Computed values

The (10-10) facet of Sc3Zn4Si2 in P-62m (d_slab = 16.7 Å) was studied in r2SCAN+D3(BJ)-ATM, where its surface energy equals 1.8 J/m². The (010) facet of PtPdTe2Se2 in Pc (d_slab = 6.5 Å) was studied in optPBE-vdW (remark: doubtful: it includes the strain energy of another functional's geometry), where its surface energy equals 0.3 J/m². Within r²SCAN, the (11-20) facet of delafossite CuAlO2 in R-3m (d_slab = 8.5 Å) is found to have a surface energy of 1.5 J/m². The (10-10) surface of Ta2Co3Sn in P63/mmc (4.3 Å film) was studied in GGA-PBEsol, where its surface energy equals 3.0 J/m². The (001) surface of LaFeSi2 in Cmcm (6.0 Å film) was studied in MACE-MPA-0 (machine-learned potential), where its surface energy equals 1.4 J/m². The (001) facet of Fe2Pd7 in Fmmm (d_slab = 11.6 Å) was studied in r²SCAN, where its surface energy equals 1.9 J/m². Within PET-OMat-S+D3(BJ) (machine-learned potential), the (010) facet of SrCa5Se6 in C2/m (d_slab = 12.6 Å) is found to have a surface energy of 1.1 J/m². Within HSE, the (110) facet of Y5IrZn4 in P4/mmm (d_slab = 4.9 Å) (remark: doubtful: it includes the strain energy of another functional's geometry) is found to have a surface energy of 1.2 J/m².